H2CrO2 (Cmc21)
functional: rVV10
remark: not the ground state
magnetization M: 0.80 μB/atom